Calculations on a Zn atom (neighbours O at 1.94, 1.96 and 2.07 Å; H at 1.62 Å; nearest metal Zn at 2.67 Å; 1.62 Å from the defect) at interstitial H (charge -1; as H on metal; nearest metals Zn at 1.6 Å, Zn at 1.7 Å, Ga at 2.7 Å, In at 2.9 Å and In at 3.3 Å) in a-InGaZnO4 model prepared by cooling at 3 K/ps with DFT (r2SCAN) (remark: not checked against measurements; a learned potential made the glass; usually not the lowest form at this charge; without the cell's charged background, about 0.2 eV higher per unit of positive charge; with the core hole its sign may differ) yield a Zn 1s binding energy shift in the initial-state approximation, relative to the Zn mean in the pristine film of 0.57 eV and an initial-state chemical shift of the Zn 1s XPS binding energy from the same atom's defect-free value of 0.02 eV.